Within r2SCAN, ScZrCu in Fmmm is found to have an avg. Bader charge (Sc) of 1.33 e, an avg. Bader charge (Zr) of -0.02 e and an avg. Bader charge (Cu) of -1.31 e.
Ga<sub>2</sub>Ag<sub>2</sub>La in I4/mmm was studied in r2SCAN, where its avg. Bader charge (La) equals 1.56 e, its avg. Bader charge (Ag) equals -0.53 e and its avg. Bader charge (Ga) equals -0.26 e.
Within r2SCAN+rVV10, C<sub>18</sub>H<sub>16</sub>B<sub>2</sub>F<sub>8</sub>N<sub>4</sub> in P-1 is found to have an avg. Bader charge (C) of 0.27 e, an avg. Bader charge (H) of 0.13 e, an avg. Bader charge (B) of 2.51 e, an avg. Bader charge (N) of -1.27 e and an avg. Bader charge (F) of -0.87 e.
SnHgBaS<sub>4</sub> in Ama2 was studied in r2SCAN+rVV10, where its avg. Bader charge (Ba) equals 1.54 e, its avg. Bader charge (Hg) equals 0.59 e, its avg. Bader charge (Sn) equals 1.60 e and its avg. Bader charge (S) equals -0.93 e.
BaCu4Ga4 in I4/m was studied in r2SCAN, where its avg. Bader charge (Ba) equals 1.30 e, its avg. Bader charge (Cu) equals -0.35 e and its avg. Bader charge (Ga) equals 0.03 e.
RuCrCoO<sub>6</sub> in P4<sub>2</sub>nm was studied in r2SCAN+U, where its avg. Bader charge (Co) equals 1.59 e, its avg. Bader charge (Cr) equals 2.05 e, its avg. Bader charge (Ru) equals 2.11 e and its avg. Bader charge (O) equals -0.96 e.
Within r2SCAN, TaMoRh6 in P4/mmm is found to have an avg. Bader charge (Ta) of 1.58 e, an avg. Bader charge (Mo) of 1.04 e and an avg. Bader charge (Rh) of -0.44 e.
Within r2SCAN, Ni<sub>2</sub>MoSi<sub>2</sub> in P4/mbm is found to have an avg. Bader charge (Mo) of 0.39 e, an avg. Bader charge (Ni) of -0.46 e and an avg. Bader charge (Si) of 0.26 e.
Within r2SCAN+U, NiCa<sub>2</sub>SbO<sub>6</sub> in P2<sub>1</sub>/m is found to have an avg. Bader charge (Ca) of 1.61 e, an avg. Bader charge (Ni) of 1.47 e, an avg. Bader charge (Sb) of 3.06 e and an avg. Bader charge (O) of -1.29 e.
Within r2SCAN, PdLa<sub>8</sub>Ge<sub>2</sub> in C2/m is found to have an avg. Bader charge (La) of 0.71 e, an avg. Bader charge (Pd) of -1.91 e and an avg. Bader charge (Ge) of -1.90 e.
Within r2SCAN, Hf<sub>3</sub>In<sub>2</sub>S<sub>6</sub> in C2/m is found to have an avg. Bader charge (In) of 0.49 e, an avg. Bader charge (Hf) of 2.13 e and an avg. Bader charge (S) of -1.23 e.
Within r2SCAN+rVV10, C<sub>28</sub>H<sub>36</sub>O<sub>2</sub>S<sub>4</sub>Si<sub>2</sub> in P-1 is found to have an avg. Bader charge (H) of 0.03 e, an avg. Bader charge (Si) of 2.90 e, an avg. Bader charge (C) of -0.18 e, an avg. Bader charge (O) of -1.18 e and an avg. Bader charge (S) of 0.17 e.